[PET-OMAD-S (machine-learned potential)] Y2CuSe (P21/m), neutral Se vacancy, 32-atom cell, from the pure elements: defect formation energy = 4.19 eV
[PET-MAD-S 1.6 (machine-learned potential)] PtAu8Ag6 (R-3), neutral Au vacancy (next to 6 Ag and 7 Au), 30-atom cell, from the pure elements: defect formation energy = 0.53 eV
[DFT-PBEsol] Ag2Cu3Al8 (Cmmm), neutral missing Al atom (VAl) (11-fold site), 26-site supercell, all Δμ = 0 relative to the elemental phases: defect formation energy = 0.46 eV
[PET-MAD-S 1.6 (machine-learned potential)] Sc3Pd12Sb (P4/mmm), neutral Sb antisite on the Pd site (SbPd) (site 2 of 5), 32-site supercell, all Δμ = 0 relative to the elemental phases: defect formation energy = 2.13 eV
[DFT-r2SCAN] RbO4Br (Pnma), neutral O vacancy (site 1 of 3), 48-atom cell, from the pure elements: defect formation energy = -0.49 eV
[SCAN+rVV10] In5Ga3As8 (Pm), neutral In interstitial (In_i), 32-site supercell, all Δμ = 0 relative to the elemental phases (remark: doubtful: it includes the strain energy of another functional's geometry): defect formation energy = 2.86 eV
[DFT-PBEsol] TiTa2NbCo8 (Pmm2), neutral Co antisite on the Ta site (CoTa) (next to 12 Co, 2 Nb and 2 Ta), 24-site supercell, all Δμ = 0 relative to the elemental phases: defect formation energy = 0.87 eV
[AM05] VW3N4 (Pmm2), neutral C interstitial, 32-atom cell, from the pure elements (remark: doubtful: it includes the strain energy of another functional's geometry): defect formation energy = 3.64 eV
[DFT-r2SCAN] Ca2Ni3GaGe4 (P-4m2), neutral missing Ni atom (VNi) (4-fold site), 30-site supercell, all Δμ = 0 relative to the elemental phases: defect formation energy = 0.60 eV
[WC] Ca8As5P (I-4), neutral As interstitial (As_i), 28-site supercell, all Δμ = 0 relative to the elemental phases (remark: doubtful: it includes the strain energy of another functional's geometry): defect formation energy = 0.29 eV
[DFT-r2SCAN] YRhBi2 (P4/nmm), neutral missing Rh atom (VRh), 32-site supercell, all Δμ = 0 relative to the elemental phases: defect formation energy = 0.13 eV
[DFT-PBEsol] CaAgBi (Cmc21), neutral Cu in an interstitial position (Cu_i), 24-site supercell, all Δμ = 0 relative to the elemental phases: defect formation energy = 1.30 eV
[PET-OMat-S (machine-learned potential)] TaFe4Au (F-43m), neutral missing Ta atom (VTa), 24-site supercell, all Δμ = 0 relative to the elemental phases: defect formation energy = 3.63 eV
[DFT-PBEsol] La2GeMoO8 (I-4), neutral missing La atom (VLa) (site 2 of 2), 24-site supercell, all Δμ = 0 relative to the elemental phases: defect formation energy = 13.66 eV
[DFT-HSE06] BaSrCu2S2F2 (P4mm), neutral missing S atom (VS) (site 2 of 2), 32-site supercell, all Δμ = 0 relative to the elemental phases (remark: doubtful: it includes the strain energy of another functional's geometry): defect formation energy = 3.39 eV
[DFT-PBEsol] EuTa2O6 (P4/mmm), neutral missing O atom (VO) (6-fold site), 36-site supercell, all Δμ = 0 relative to the elemental phases: defect formation energy = 5.70 eV
[r2SCAN-L] Hf2Ta2Se7Te (Pm), neutral missing Ta atom (VTa) (site 2 of 2), 24-site supercell, all Δμ = 0 relative to the elemental phases (remark: doubtful: it includes the strain energy of another functional's geometry): defect formation energy = 2.59 eV
[DFT-HSE06] SrAu3Sn3 (Pmmn), neutral missing Au atom (VAu) (6-fold site), 28-site supercell, all Δμ = 0 relative to the elemental phases (remark: doubtful: it includes the strain energy of another functional's geometry): defect formation energy = 0.72 eV
[r2SCAN+SOC] Ba4MgIn (P4/mmm), neutral missing Ba atom (VBa) (4-fold site), 24-site supercell, all Δμ = 0 relative to the elemental phases: defect formation energy = 1.50 eV
[r2SCAN+D3(BJ)-ATM] ZrSb (Cmcm), neutral H interstitial, 36-atom cell, Sb-rich (remark: doubtful: it includes the strain energy of another functional's geometry): defect formation energy = -1.09 eV
[DFT-HSE06] SnGe2SiSe8 (P-4), neutral Sn interstitial (Sn_i), 48-site supercell, all Δμ = 0 relative to the elemental phases: defect formation energy = 0.77 eV
[DFT-PBEsol] ScTiCu4GaAl (P4/mmm), neutral Ga antisite on the Al site (GaAl), 32-site supercell, all Δμ = 0 relative to the elemental phases: defect formation energy = 0.15 eV
[DFT-PBEsol] Mn3FeAl4 (P4/mmm), neutral missing Mn atom (VMn) (next to 8 Al and 6 Mn), 32-site supercell, all Δμ = 0 relative to the elemental phases: defect formation energy = 0.80 eV
[DFT-r2SCAN] gamma-VH2 (Fm-3m), neutral H vacancy, 24-atom cell, V-rich: defect formation energy = 0.05 eV